Calculated properties

Task: estimate the PBE+D3(BJ) result for AlCl3 (C2/m) ((001) biaxial strain, ε = -2%).
Answer: longest distance from Cl to its first shell of neighbours 2.316 Å and strain normal to the (001) plane 0.607 %

Task: estimate the HSE result for CrTaN2 (P4/mmm) ((001)-plane biaxial strain: +4.5%, cell clamped out of plane).
Answer: largest spin moment on one atom 3.271 μB

Q: What does GGA-PBEsol give for CaMg4Sc (P-6m2)?
A: The density of states within about 0.4 eV of the Fermi level is 0.944 states/eV per atom.

Task: estimate the LDA result for TiSSe (P3m1).
Answer: density of states within about 0.2 eV of the Fermi level 0.306 states/eV per atom

Q: What does LDA give for cubic SnTiO3 (Pm-3m)?
A: The lowest optical phonon at the zone centre (negative if imaginary) is -185.1 cm⁻¹.

Task: estimate the r²SCAN result for GeSi3O8 (P321) (P321 ordering, 50% unlike pairs).
Answer: formation energy -2.71 eV/atom

Task: estimate the GGA-PBE result for GeZnO2 (P3m1).
Answer: formation energy -1.03 eV/atom

Experimentally, unstrained NbLiO3 (R3c) has a density of 4.7 g/cm³ (single crystal, Li-deficient).
Task: estimate the GGA-PBEsol result for NbLiO3 (C2/m) (under uniaxial strain of +1.6% in the [100] direction).
Answer: lattice constant a 5.099 Å, lattice constant b 9.559 Å, lattice constant c 5.046 Å, density 4.087 g/cm³, mean distance to the nearest neighbour 1.972 Å and shortest distance from Li to its first shell of neighbours 2.033 Å

Task: estimate the MACE-MPA-0 (machine-learned potential) result for AlSc4N5 (I4/m).
Answer: volume 10.9 Å³/atom

Task: estimate the r²SCAN result for FeY2NaO6 (R-3).
Answer: volume 11.6 Å³/atom

Task: estimate the r²SCAN result for GeSiC2 (P3m1) (+3.6% biaxial strain in the (11-20) plane).
Answer: theoretical smallest direct gap 3.473 eV

In experiments on Ba0.5Sr0.5TiO3 (alloy, Pm-3m), the optical gap is 3.2 eV (film, spin-coated at 8000 rpm on Si(100), annealed 850 C, reflectance Tauc plot).
Q: What does AM05 give for BaSrTi2O6 (P4/mmm) (at 6 GPa)?
A: The theoretical band gap is 1.84 eV.

Task: estimate the PET-OMat-S (machine-learned potential) result for Cu5S4Se (R3m).
Answer: formation energy -0.17 eV/atom

Q: What does GGA-PBEsol give for Ni9Fe2Mn (P-3m1) (under uniaxial strain of +3% in the [11-20] direction)?
A: The lattice constant a is 4.937 Å, the lattice constant c is 6.025 Å, the density is 8.892 g/cm³, the mean distance to the nearest neighbour is 2.459 Å, the shortest distance from Ni to its first shell of neighbours is 2.456 Å and the longest distance from Ni to its first shell of neighbours is 2.566 Å.

Task: estimate the GGA-PBEsol result for BiLi5O (F-43m) (at p = 8 GPa).
Answer: lattice constant a 7.265 Å, density 4.498 g/cm³, mean distance to the nearest neighbour 2.031 Å, shortest distance from Li to its first shell of neighbours 1.638 Å, longest distance from Li to its first shell of neighbours 3.146 Å and change in volume -19.63 %

Q: What does GGA-PBEsol give for PdFe (R-3m) ((0001) biaxial strain, ε = -2%)?
A: The volume is 13.0 Å³/atom.

Q: What does MACE-MPA-0 (machine-learned potential) give for Ni4MnCo2Fe (P-4m2)?
A: The elastic constant C44 is 134.0 GPa, the Poisson's ratio (Hill average) is 0.276, the longitudinal speed of sound in a polycrystal is 6.099 km/s, the transverse speed of sound in a polycrystal is 3.394 km/s and the elastic Debye temperature is 500.8 K.

Q: What does PET-OMat-S (machine-learned potential) give for Pb4SSe3 (P4/mmm)?
A: The volume is 29.3 Å³/atom.

Task: estimate the GGA-PBEsol result for β-TiLi2O3 ((100) biaxial strain, ε = +2%).
Answer: theoretical smallest direct gap 3.256 eV

Q: What does r²SCAN give for ZnPbO2 (P4/nmm) ((001)-plane biaxial strain: +3%, cell clamped out of plane)?
A: The hole mass (harmonic mean over directions) is 0.783 m_e.

As measured, unstrained FeBiO3 (R3c) has a density of 8.38 g/cm³ (bulk). As measured, unstrained FeBiO3 (rhombohedrally distorted perovskite R3c) has a = 5.58, c = 13.9 Å.
Q: What does GGA-PBEsol give for R-phase FeBiO3 (under uniaxial strain of +1% in the [0001] direction)?
A: The lattice constant a is 5.536 Å, the lattice constant c is 13.77 Å, the density is 8.529 g/cm³, the mean distance to the nearest neighbour is 2.011 Å, the shortest distance from O to its first shell of neighbours is 1.937 Å and the longest distance from O to its first shell of neighbours is 2.443 Å.

Q: What does GGA-PBE give for NbTiO4 (P-4m2)?
A: The lattice constant a is 3.481 Å, the lattice constant c is 5.228 Å, the density is 5.367 g/cm³ and the mean distance to the nearest neighbour is 1.964 Å.

Q: What does SevenNet-0 (machine-learned potential) give for Fe3CoNi2 (P4/mmm)?
A: The bulk modulus is 141 GPa.

Task: estimate the mBJ result for Ruddlesden-Popper Sr2SnO4 (I4/mmm).
Answer: hole mass (harmonic mean over directions) 1.642 m_e